formula	space group	system	method	lattice thermal conductivity [W/(m K)]	isotopically pure lattice thermal conductivity [W/(m K)]	lattice thermal conductivity in 100 nm grains [W/(m K)]	lattice thermal diffusivity [mm²/s]	isochoric heat capacity [MJ/(m³ K)]	heat capacity weighted anharmonic linewidth percent of frequency
Ge3P4	P-43m, #215	T/K = 300	DFT-r2SCAN	25	30	12	14	1.79	0.28